Computed values

r2SCAN+rVV10 predicts that SnPbCs2Te4 [I-42m] has a mass density of 5.60 g/cc, a ΔE vs. competing phases of 13 meV per atom and a cohesive energy of 3.04 eV atom⁻¹.
r²SCAN predicts that AgCsH2 [C2/c] has a mass density of 4.51 g/cc, a ΔE vs. competing phases of 4 meV per atom and a cohesive energy of 2.18 eV atom⁻¹.